Computed values

| formula | space group | system | method | result | measured |
|---|---|---|---|---|---|
| NbPdGe | I4mm | - | PBEsol+DMFT | computed electronic band gap 0.00 eV | - |
| In2Ga2NAs3 | Cm | - | DFT-r2SCAN | ω_max(Γ) of the simulation cell 557.1 cm⁻¹; energy of mixing ΔE_mix (reference states: Ga4NAs3 and In4NAs3, both in space group Cm) -17.37 meV/atom | - |
| magnesium orthosilicate (Mg2SiO4) | P-3m1 | +1.5% isotropic strain within the (0001) plane | vdW-DF-cx | computed Eg (direct) 4.754 eV | unstrained Mg2SiO4 (forsterite, Pnma): band gap 8.8 eV |
| CaHfCu2 | P4/mmm | - | DFT-HSE06 | lowest zone-centre optic mode frequency (negative when imaginary) 96.57 cm⁻¹ | - |